SnRuFeNb in F-43m; r²SCAN; unscreened plasma frequency 2.52 eV; RMS Fermi velocity 3.47 ×10⁵ m/s; λ × ρ_0 27.8 ×10⁻¹⁶ Ω m²
ordered ScMg0.5Zn1.5 in P-3m1; r²SCAN; unscreened plasma frequency 3.48 eV; RMS Fermi velocity 3.89 ×10⁵ m/s; λ × ρ_0 17.3 ×10⁻¹⁶ Ω m²; lowest Drude plasma frequency 3.46 eV; maximum Drude plasma frequency 3.52 eV; best-axis ρλ 17.0 ×10⁻¹⁶ Ω m²
HgLaSi in Cmcm; r²SCAN; unscreened plasma frequency 4.24 eV; RMS Fermi velocity 6.40 ×10⁵ m/s; λ × ρ_0 18.6 ×10⁻¹⁶ Ω m²; lowest Drude plasma frequency 3.29 eV; maximum Drude plasma frequency 5.30 eV; best-axis ρλ 11.8 ×10⁻¹⁶ Ω m²
TaFe4Ni in F-43m; r²SCAN; unscreened plasma frequency 3.05 eV; RMS Fermi velocity 3.17 ×10⁵ m/s; λ × ρ_0 21.0 ×10⁻¹⁶ Ω m²; transport spin polarization P_t 55 %
La6Sb2TeSe3 in C2/m; r2SCAN+rVV10; unscreened plasma frequency 3.02 eV; RMS Fermi velocity 4.92 ×10⁵ m/s; λ × ρ_0 27.8 ×10⁻¹⁶ Ω m²; lowest Drude plasma frequency 2.88 eV; maximum Drude plasma frequency 3.10 eV; best-axis ρλ 26.5 ×10⁻¹⁶ Ω m²
Al2PtIrNi2Mn2 in P-4m2; r²SCAN; unscreened plasma frequency 5.44 eV; RMS Fermi velocity 5.83 ×10⁵ m/s; λ × ρ_0 11.2 ×10⁻¹⁶ Ω m²; lowest Drude plasma frequency 5.39 eV; maximum Drude plasma frequency 5.53 eV; best-axis ρλ 10.7 ×10⁻¹⁶ Ω m²
Ir5NiLa8 in I-4; r²SCAN; unscreened plasma frequency 2.59 eV; RMS Fermi velocity 3.87 ×10⁵ m/s; λ × ρ_0 30.0 ×10⁻¹⁶ Ω m²; lowest Drude plasma frequency 2.50 eV; maximum Drude plasma frequency 2.64 eV; best-axis ρλ 29.1 ×10⁻¹⁶ Ω m²
Y2Ag in P4/mmm; r²SCAN; unscreened plasma frequency 3.01 eV; RMS Fermi velocity 3.66 ×10⁵ m/s; λ × ρ_0 21.7 ×10⁻¹⁶ Ω m²; lowest Drude plasma frequency 1.32 eV; maximum Drude plasma frequency 3.57 eV; best-axis ρλ 15.6 ×10⁻¹⁶ Ω m²
LaMg2Ag4 in I4/mmm; r²SCAN; unscreened plasma frequency 4.90 eV; RMS Fermi velocity 5.86 ×10⁵ m/s; λ × ρ_0 13.1 ×10⁻¹⁶ Ω m²; lowest Drude plasma frequency 4.76 eV; maximum Drude plasma frequency 5.16 eV; best-axis ρλ 11.3 ×10⁻¹⁶ Ω m²
ZnCuPdTi in F-43m; r²SCAN; unscreened plasma frequency 4.22 eV; RMS Fermi velocity 3.50 ×10⁵ m/s; λ × ρ_0 10.2 ×10⁻¹⁶ Ω m²
Ba4LuPt3O12 in C2/m; r²SCAN; unscreened plasma frequency 0.74 eV; RMS Fermi velocity 0.95 ×10⁵ m/s; λ × ρ_0 94.6 ×10⁻¹⁶ Ω m²; lowest Drude plasma frequency 0.53 eV; maximum Drude plasma frequency 1.03 eV; best-axis ρλ 52.6 ×10⁻¹⁶ Ω m²
NbSe3 in P21/m; r2SCAN+rVV10; unscreened plasma frequency 1.26 eV; RMS Fermi velocity 2.77 ×10⁵ m/s; λ × ρ_0 94.6 ×10⁻¹⁶ Ω m²; lowest Drude plasma frequency 0.77 eV; maximum Drude plasma frequency 1.87 eV; best-axis ρλ 48.6 ×10⁻¹⁶ Ω m²
SnIrTi in F-43m; r²SCAN; unscreened plasma frequency 3.07 eV; RMS Fermi velocity 2.86 ×10⁵ m/s; λ × ρ_0 17.2 ×10⁻¹⁶ Ω m²; transport spin polarization P_t -94 %
Ni2VB4 in Immm; r²SCAN; unscreened plasma frequency 3.64 eV; RMS Fermi velocity 2.79 ×10⁵ m/s; λ × ρ_0 11.9 ×10⁻¹⁶ Ω m²; lowest Drude plasma frequency 2.50 eV; maximum Drude plasma frequency 4.56 eV; best-axis ρλ 7.29 ×10⁻¹⁶ Ω m²
PdCo2 in I4/mmm; r²SCAN; unscreened plasma frequency 6.25 eV; RMS Fermi velocity 5.40 ×10⁵ m/s; λ × ρ_0 8.57 ×10⁻¹⁶ Ω m²; lowest Drude plasma frequency 6.08 eV; maximum Drude plasma frequency 6.57 eV; best-axis ρλ 8.45 ×10⁻¹⁶ Ω m²
In4AuPd15 in P4/mmm; r²SCAN; unscreened plasma frequency 4.09 eV; RMS Fermi velocity 3.87 ×10⁵ m/s; λ × ρ_0 14.0 ×10⁻¹⁶ Ω m²; lowest Drude plasma frequency 3.58 eV; maximum Drude plasma frequency 4.32 eV; best-axis ρλ 12.5 ×10⁻¹⁶ Ω m²
RuCrVNb in P4mm; r²SCAN; unscreened plasma frequency 4.14 eV; RMS Fermi velocity 4.05 ×10⁵ m/s; λ × ρ_0 13.7 ×10⁻¹⁶ Ω m²; lowest Drude plasma frequency 3.62 eV; maximum Drude plasma frequency 4.37 eV; best-axis ρλ 12.8 ×10⁻¹⁶ Ω m²
Sn2CuSrSe4 in Cmcm; r2SCAN+rVV10; unscreened plasma frequency 2.42 eV; RMS Fermi velocity 4.43 ×10⁵ m/s; λ × ρ_0 39.4 ×10⁻¹⁶ Ω m²; lowest Drude plasma frequency 1.95 eV; maximum Drude plasma frequency 3.10 eV; best-axis ρλ 24.5 ×10⁻¹⁶ Ω m²
Cr3Mn2N in P41; r²SCAN; unscreened plasma frequency 0.72 eV; RMS Fermi velocity 0.95 ×10⁵ m/s; λ × ρ_0 95.4 ×10⁻¹⁶ Ω m²; lowest Drude plasma frequency 0.72 eV; maximum Drude plasma frequency 0.73 eV; best-axis ρλ 89.3 ×10⁻¹⁶ Ω m²
Al2AgIr2CoTi2 in P-4m2; r²SCAN; unscreened plasma frequency 3.37 eV; RMS Fermi velocity 3.33 ×10⁵ m/s; λ × ρ_0 14.9 ×10⁻¹⁶ Ω m²; lowest Drude plasma frequency 3.32 eV; maximum Drude plasma frequency 3.47 eV; best-axis ρλ 13.9 ×10⁻¹⁶ Ω m²
Co3NbB2 in P6/mmm; r²SCAN; unscreened plasma frequency 4.91 eV; RMS Fermi velocity 4.59 ×10⁵ m/s; λ × ρ_0 9.83 ×10⁻¹⁶ Ω m²; lowest Drude plasma frequency 3.07 eV; maximum Drude plasma frequency 7.31 eV; best-axis ρλ 4.64 ×10⁻¹⁶ Ω m²
CrMoSi4 in P4/mmm; r²SCAN; unscreened plasma frequency 1.85 eV; RMS Fermi velocity 5.26 ×10⁵ m/s; λ × ρ_0 77.4 ×10⁻¹⁶ Ω m²; lowest Drude plasma frequency 1.66 eV; maximum Drude plasma frequency 2.19 eV; best-axis ρλ 54.0 ×10⁻¹⁶ Ω m²
Pd7Ca in Fm-3m; r²SCAN; unscreened plasma frequency 4.66 eV; RMS Fermi velocity 2.99 ×10⁵ m/s; λ × ρ_0 8.47 ×10⁻¹⁶ Ω m²
C14 Ni3Ti2Si; r²SCAN; unscreened plasma frequency 3.26 eV; RMS Fermi velocity 2.38 ×10⁵ m/s; λ × ρ_0 12.5 ×10⁻¹⁶ Ω m²; lowest Drude plasma frequency 2.73 eV; maximum Drude plasma frequency 4.11 eV; best-axis ρλ 8.91 ×10⁻¹⁶ Ω m²
Zn2Ag2La3Si4 in Immm; r²SCAN; unscreened plasma frequency 3.05 eV; RMS Fermi velocity 3.99 ×10⁵ m/s; λ × ρ_0 23.3 ×10⁻¹⁶ Ω m²; lowest Drude plasma frequency 2.72 eV; maximum Drude plasma frequency 3.29 eV; best-axis ρλ 20.0 ×10⁻¹⁶ Ω m²
Ta4Zr2C3P3 in C2/c; r²SCAN; unscreened plasma frequency 3.70 eV; RMS Fermi velocity 5.65 ×10⁵ m/s; λ × ρ_0 21.1 ×10⁻¹⁶ Ω m²; lowest Drude plasma frequency 3.36 eV; maximum Drude plasma frequency 3.86 eV; best-axis ρλ 19.2 ×10⁻¹⁶ Ω m²
In2Au4Y3 in Amm2; r²SCAN; unscreened plasma frequency 3.61 eV; RMS Fermi velocity 4.30 ×10⁵ m/s; λ × ρ_0 18.8 ×10⁻¹⁶ Ω m²; lowest Drude plasma frequency 2.40 eV; maximum Drude plasma frequency 5.08 eV; best-axis ρλ 9.65 ×10⁻¹⁶ Ω m²
GaNiYGe2 in Cmmm; r²SCAN; unscreened plasma frequency 4.39 eV; RMS Fermi velocity 5.72 ×10⁵ m/s; λ × ρ_0 16.0 ×10⁻¹⁶ Ω m²; lowest Drude plasma frequency 2.79 eV; maximum Drude plasma frequency 5.02 eV; best-axis ρλ 12.3 ×10⁻¹⁶ Ω m²
TaGdSi in P4/nmm; r²SCAN; unscreened plasma frequency 3.77 eV; RMS Fermi velocity 6.81 ×10⁵ m/s; λ × ρ_0 24.0 ×10⁻¹⁶ Ω m²; lowest Drude plasma frequency 1.94 eV; maximum Drude plasma frequency 4.41 eV; best-axis ρλ 17.7 ×10⁻¹⁶ Ω m²
Ga3Mo4Zr2C3 in C2/c; r²SCAN; unscreened plasma frequency 2.47 eV; RMS Fermi velocity 2.69 ×10⁵ m/s; λ × ρ_0 23.2 ×10⁻¹⁶ Ω m²; lowest Drude plasma frequency 1.84 eV; maximum Drude plasma frequency 2.82 eV; best-axis ρλ 18.2 ×10⁻¹⁶ Ω m²
Ta2FeRu5B2 in P4/mbm; r²SCAN; unscreened plasma frequency 2.96 eV; RMS Fermi velocity 3.62 ×10⁵ m/s; λ × ρ_0 21.6 ×10⁻¹⁶ Ω m²; lowest Drude plasma frequency 1.82 eV; maximum Drude plasma frequency 4.43 eV; best-axis ρλ 10.6 ×10⁻¹⁶ Ω m²
delta-AuSn in P63/mmc; r²SCAN; unscreened plasma frequency 7.35 eV; RMS Fermi velocity 12.1 ×10⁵ m/s; λ × ρ_0 11.3 ×10⁻¹⁶ Ω m²; lowest Drude plasma frequency 6.72 eV; maximum Drude plasma frequency 7.65 eV; best-axis ρλ 10.5 ×10⁻¹⁶ Ω m²